Crystal; Space group; Case; Functional; Remark; Result
gallium(III) arsenide; -; Li_i-Ga_As, lowest-energy configuration for each charge state; DD-r2SCAN; the spin is unsure; "lowest diagonal component of the elastic dipole tensor in its principal axes, for charge state +1 and a Fermi level at the valence band edge (positive if it swells the crystal) -0.3 eV; P_2 (principal elastic dipole components ordered P_1 ≤ P_2 ≤ P_3, positive = expansive), q = +1, E_F = E_VBM 9.1 eV; largest principal elastic dipole component, q = +1, Fermi level referenced to and set at the VBM (positive sign for lattice dilation) 10.8 eV"
a-Si2N2O with NH2, OH and NH at 1.7, 3.4 and 3.4 per nm² respectively, after adsorption of 3.4 HCl per nm²; -; cell area 1.18 nm²; r2SCAN+rVV10; "a rebuilt layer, which a real surface needn't reach; from a provisional projection; one patch of a glass that a learned potential made; the starting surface has a lower form"; "average N-Si back-bond ICOHP before surface modification (bonds that stay intact, surface N that receives 1 added H) -7.95 eV; back-bond strength as mean ICOHP after modification, intact N–Si bonds of surface N bonded to 1 added H -8.39 eV"
HfO2 (Pca2₁) doped with Sn at 6.25% of the cation sublattice; -; (111) film with ε_xx = ε_yy = -2% in the film plane, one Hf30Sn2O64 SQS supercell, homogeneous reversal, former spacer layers carrying the polarization afterwards and former polar layers acting as spacers; HSE06 on r2SCAN+rVV10 geometries; another path to the same state is lower; calculated electronic band gap (at the transition state) 5.84 eV
a-InGaO (In:Ga = 2:1); -; "O atom (bonded to 2 In and 1 Ga; 3.61 Å from the defect) at interstitial H (charge -1; as H on metal; nearest metals In at 1.9 Å, In at 2.0 Å, In at 2.3 Å, Ga at 3.2 Å and In at 3.3 Å)"; DFT-r2SCAN; "such values missed their lab check; a learned potential made the glass; usually not the lowest form at this charge"; "¹⁷O NMR quadrupolar coupling parameter C_Q 5.28 MHz; EFG asymmetry parameter η 0.17"
corundum (aluminum oxide); -; N_O-Mg_Al, charge 0, spin 1, about C1 symmetry, nucleus: Al with 5 O at 1.84 to 1.97 Å and 1 N at 1.91 Å, 1.91 Å from the atom with the most spin; r2SCAN on HSE06 geometries; the isotropic part lacks core polarization; "²⁷Al isotropic hyperfine coupling constant -22.4 MHz; ²⁷Al dipolar hyperfine coupling b (A_∥ = a_iso + 2b) 1.08 MHz"
α-cristobalite SiO2(101) with a single-silanol density of 4.9 nm⁻²; -; band of the antisymmetric deformation of CH3 bonded to O (2 modes per cell) at the reacting site after the step O-H* + Hf(MeCp)2Me(OMe) → O-Hf(MeCp)Me(OMe)* + MeCpH, simulation cell of 1.6 nm²; DFT-PBEsol; "not checked against measurements; the product may have lower forms; rough, from few k-points"; infrared band strength per cell, summed over the two in-plane axes 10 km/mol
SnO2 (P42/mnm) with V on 4.17% of the Sn sites (1.1×10²¹ cm⁻³); -; periodic array of neutral dopants, at the undoped r2SCAN lattice, no spin-orbit coupling; LAK on r2SCAN geometries; "not checked against measurements; one dopant per cell can't show mixed charge states"; host-band free-carrier count per dopant 0.00
one chlorine atom introduced into the amorphous TiN structure; -; mean over sampled cells, zero-point vibrations neglected; RPBE on rescaled r2SCAN geometries; "not checked against measurements; one hop may have a higher saddle; an unconverged hop may be higher; the chain of hops may not join up in DFT; for H in metallic glasses such barriers are mostly above the measured ones; a learned potential made the glass"; E_a for permeation from Cl2(g) per atom 2.58 eV
near-interface P vacancy, Al2O3 on In-terminated (001) InP; -; 7.9 Å into the InP from interface 2, the lower cation-terminated (001) face of InP against Al2O3, at a site bonded to 4 In; HISS; "one site in one model; the same calculation in HSE06 missed its lab check"; "U_eff = E(q+1) + E(q−1) − 2E(q) at q = +2 -0.25 eV; U_eff = E(q+1) + E(q−1) − 2E(q) at q = +1 0.99 eV; U_eff = E(q+1) + E(q−1) − 2E(q) at q = 0 -0.18 eV"
a-In–Ga–Zn–O with cation ratio In:Ga:Zn = 1:4:1; -; "In atom (bonded to 6 O; 3.56 Å from the defect) at an O vacancy (charge +2; the missing O was bonded to 1 Ga and 2 Zn; nearest metals Ga at 2.2 Å, Zn at 2.4 Å, Zn at 2.6 Å, Ga at 3.2 Å and Ga at 3.5 Å)"; DFT-r2SCAN; "such values missed their lab check, which had only other elements; a learned potential made the glass; includes a lasting rearrangement of the glass"; "¹¹⁵In quadrupolar coupling constant C_Q -159 MHz; EFG asymmetry parameter η 0.50"
gallium(III) nitride; -; Vac_Ga-S_N, charge 0, spin 1, about C1 symmetry, nucleus: Ga with 4 N at 1.92 to 1.95 Å, 1.94 Å from the atom with the most spin; r2SCAN on HSE06 geometries; "the isotropic part lacks core polarization; in a test radical the isotropic part was over 25% off the all-electron value"; "gallium-69 contact hyperfine constant -50.2 MHz; ⁶⁹Ga anisotropic hyperfine parameter b (A∥ = a + 2b) 1.58 MHz"
the product complex of the gas-phase abstraction RhH(PF3)4 + O → Rh(PF3)4 + OH; -; triplet; ωB97X-D3(BJ); -; "relative entropy at 298 K and 1 bar (vs. separated reactants) -67.7 J/(mol K); Σq_Hirshfeld (atoms of reactant 1) 0.14 e; integrated spin density on the atoms of reactant 1 1.03"
reaction Pt(MeCp)(CH3)3(g) + 41/2 O3(g) → Pt(s) + 9 CO2(g) + 11/2 H2(g) + 41/2 O2(g) + 5/2 H2O(g); -; -; RPBE//rev-vdW-DF2; this method missed its lab check, putting depositions too far uphill; "reaction energy (electronic) -71.31 eV; free energy of reaction, ΔG_r, at 200 °C and a partial pressure of 1 bar for each gas -82.09 eV; free energy of reaction, ΔG_r, at 300 °C and a partial pressure of 1 bar for each gas -84.22 eV; free energy of reaction, ΔG_r, at 400 °C and a partial pressure of 1 bar for each gas -86.31 eV"
Te_S in free-standing monolayer Janus 2H-MoSSe; -; -; r2SCAN+rVV10; not checked against measurements; neutral formation energy referenced to solid Te and α-S 0.98 eV
gaseous LaCl2Br; -; name: bromodichlorolanthanum; binary-encounter-Bethe (BEB) theory on G0W0 levels//ωB97X-D3(BJ); not checked against measurements; "peak electron-impact total ionization cross section (TICS) 16.8 Å²; peak position of the electron-impact ionization cross section 64 eV"
unsaturated bond on a Ga atom bonded to three N atoms, close to the interface of SiO2 on GaN(1-100); -; 0.7 Å into the GaN from interface 2, total charge 0, reaction: Ga• + HF → Ga-F + H; DFT-HSE06; "one path at one site in one model; an end point may not be fully relaxed; not checked against measurements"; energy of the final state relative to the initial state 0.90 eV
α-quartz GeO2; P3121; Si on Ge's site next to Y on Ge's site, charge 0, spin 1/2, about C1 symmetry, nucleus: Ge with 4 O at 1.73 to 1.74 Å, 4.42 Å from the atom with the most spin; DD-PBE0 on HSE06 geometries; a lower, rearranged state exists; "C_Q(⁷³Ge) 8.31 MHz; spin-up minus spin-down electron count in the atom's Voronoi cell 0.000 electrons"
Ge(100)-(2×1) with coadsorbed OH and H (one pair per dimer, all OH along one edge of the dimer row); -; "band of the C-C stretch of CH3 bonded to C (mixed with the N-C stretch of CH3 bonded to N; N-C stretch of CH2 bonded to C and N; the 2nd highest in wavenumber of 3 such; one mode per cell) at the reacting site after the step O-H* + Hf(NEtMe)4 → O-Hf(NEtMe)3* + HNEtMe, simulation cell of 1.3 nm²"; rev-vdW-DF2; "not checked against measurements; the product may have lower forms"; IR band intensity per simulation cell (electric field along the surface normal) 4.9 km/mol
a-GaZnO (Ga:Zn = 1:2); -; Ga atom (bonded to 4 O at 1.84 to 1.90 Å), non-defective cell, melt-quench realization 6; DFT-r2SCAN; "such values missed their lab check; a learned potential made the glass"; "⁷¹Ga quadrupolar coupling constant C_Q 17.8 MHz; EFG asymmetry parameter η 0.66"
a-In–Ga–Zn–O with cation ratio In:Ga:Zn = 2:1:1; -; "O atom (bonded to 2 In, 1 Ga and 1 Zn; 2.80 Å from the defect) at an O vacancy with one H 2.2 Å away (charge -1; as H on metal; the missing O was bonded to 1 In and 2 Ga; the metals nearest to the vacant site are Ga at 1.0 Å, Ga at 1.8 Å, In at 2.7 Å, In at 3.0 Å and Zn at 3.4 Å)"; HSE06 on r2SCAN geometries; "such values missed their lab check; a learned potential made the glass; metals trap two of the electrons, and in HSE06 such forms are almost never as stable as charge +1; the sign means little, as η is near 1"; ¹⁷O NMR quadrupolar coupling parameter C_Q 3.62 MHz
magnesia; -; point defect Ga_Mg, M_tot = 1 μ_B at q = 0, M_tot = 0 μ_B at q = -1; DD-r2SCAN; "one charge is never the lowest (negative U); such values missed their lab check"; "vertical emission energy for radiative electron capture at charge state 0 0.34 eV; optical ionization energy (vertical) for electron detrapping from charge -1 3.44 eV; vertical luminescence energy for valence-band hole capture, initial defect charge -1 5.18 eV; E_opt (vertical), hole photoionization to the valence band from charge 0 8.28 eV"
the aqueous cleavage of the Si-N bond of Si(NH2)2(OH)-NHSiH3 (a cluster model of silicon nitride) by H3PO4; -; 1 further explicit water, etchant at 1 mol/L, associative path; ωB97M-V/SMD//B3LYP-D4; this method missed its lab check; "free energy of the pre-reaction complex with respect to the isolated reactants at 25 °C -20.0 kJ/mol; Gibbs free energy of the first intermediate (adduct) relative to the separated reactants at 25 °C -64.0 kJ/mol; Gibbs free energy of TS2 (2 H transfers) relative to the separated reactants at 25 °C -28.0 kJ/mol; ΔG(separated reactants → adduct Int2) at 25 °C -43.7 kJ/mol; TS3 free energy referenced to the free reactants (H transfer, 25 °C) -23.3 kJ/mol; ΔG(INT3, adduct) vs. separated reactants at 25 °C -45.3 kJ/mol"
the gas-phase oxidative addition Pt(CH3)2(cod) + N2H4 → Pt(CH3)2(NH2)2(cod); -; cod: 1,5-cyclooctadiene; transition-state theory with Eckart tunneling on PW6B95-D3(BJ)//ωB97X-D3(BJ); "the same calculation in ωB97M-V missed its lab check on rates; spin-contaminated; may be far slower at low pressure"; "base-10 logarithm of the limiting high-pressure rate constant k_∞ in cm³ molecule⁻¹ s⁻¹ at 100 °C -50.9; base-10 logarithm of the limiting high-pressure rate constant k_∞ in cm³ molecule⁻¹ s⁻¹ at 200 °C -43.1; base-10 logarithm of the limiting high-pressure rate constant k_∞ in cm³ molecule⁻¹ s⁻¹ at 300 °C -38.0; base-10 logarithm of the limiting high-pressure rate constant k_∞ in cm³ molecule⁻¹ s⁻¹ at 400 °C -34.3"
silicon carbodiimide nitride; Aea2; point defect Pt_Si; DD-RSH-CAM; "spin-orbit coupling matters here, and is left out; less sure for a partly filled d or f shell"; "(0/1+) CTL above the VBM 1.35 eV; (0/1+) CTL below the CBM 6.11 eV; (1-/0) CTL above the VBM 2.75 eV; (1-/0) CTL below the CBM 4.70 eV; (2-/1-) CTL above the VBM 4.14 eV; (2-/1-) CTL below the CBM 3.32 eV"
interstitial H near the interface of amorphous HfO2 on amorphous Al2O3; -; 1.1 Å into the amorphous Al2O3 from interface 1, bonded to 1 O at charge +1, bonded to 1 Al + 1 Hf at charge -1; TASK; "one site in one model; a metastable level in HSE06; its depth differs with its charge; the same calculation in HSE06 missed its lab check"; (+1/0) charge transition level above the VBM of amorphous HfO2 4.67 eV
dissociation of adsorbed Si3H8 into SiH3SiHSiH3* and H* on the Ru/Si-terminated (110) surface of CsCl-type RuSi at an extra Si precoverage of 14.4 nm⁻²; -; A = 0.97 nm²; r2SCAN+rVV10//rev-vdW-DF2; "not checked against measurements; the surface itself rearranges"; reaction energy at infinite separation of the adsorbed species -0.46 eV
SiO2 on fully relaxed (001) Si0.75Ge0.25; -; "Ge dangling bond (backed by two Si and one Ge) (charge 0; spin moment 1 μB; 1.4 Å into the Si0.75Ge0.25 from the interface; nearest its centre are Ge at 0.0 Å, Si at 2.4 Å and Si at 2.4 Å) in a stack"; PBEsol on HSE06 geometries; "atoms' shifts narrowly missed their lab check; one small model of the interface; the alloy is an ordered stand-in"; "Ge 2p ΔBE due to the defect (initial state, single atom, r = 0.0 Å from the defect centre) 0.09 eV; initial-state Si 2p core-electron binding energy shift (ΔCEBE) induced by the defect on one atom lying 2.4 Å from its centre, the lower in value of 2 classes at that radius 0.00 eV; initial-state Si 2p core-electron binding energy shift (ΔCEBE) induced by the defect on one atom lying 2.4 Å from its centre, the higher in value of 2 classes at that radius 0.08 eV; Ge 2p ΔBE due to the defect (initial state, single atom, r = 2.4 Å from the defect centre) 0.04 eV; O 1s ΔBE due to the defect (initial state, single atom, r = 3.0 Å from the defect centre) 0.01 eV; O 1s ΔBE due to the defect (initial state, single atom, r = 3.1 Å from the defect centre) 0.02 eV"
gaseous AsH2(CF3); -; name: (trifluoromethyl)arsine; G0W0@ωB97X-D3(BJ)//ωB97X-D3(BJ); -; E_B of occupied level 7 (numbered from the HOMO, degenerate levels grouped) 18.5 eV
amorphous Ti48C12N40; -; melt-quenched; DFT-PBEsol; "some light atoms bonded to each other; a learned potential made the glass"; mass-to-volume ratio m/V 4.62 g/cm3
CuAl2; I4/mcm; interstitial N next to a vacancy of Al; RPBE; not checked against measurements; "formation energy relative to the most stable N site in the extreme Cu-rich limit, where a native defect has zero formation energy 0.79 eV; formation energy relative to the most stable N site in the extreme Al-rich limit, where a native defect has zero formation energy 1.17 eV; ΔE_f relative to the most stable N site (midpoint chemical potentials) 0.98 eV"
V_O + 2H defect close to the Al2SiO5/GaN(0001) interface; -; amorphous Al2SiO5 on GaN(0001) (Ga face), interface no. 1, 0.8 Å from the interface into the Al2SiO5; DFT-HSE06; one site in one model; net spin magnetic moment in charge state +2 0.00 μ_B
bare monoclinic HfO2(001); -; Cl atom (bonded to Ti, and to Hf of the surface) of intact adsorbed TiCl4, coverage 0.95 per nm²; PBEsol ΔSCF on r2SCAN+rVV10 geometries; "its lab check passed, but had no case like this; the surface is metastable, as it has a lower form; at best metastable, as a reacted form is lower"; Cl 2p3/2 BE (vs. E_vac of the adsorbate-free surface, one-point calibration to experiment) 204.90 eV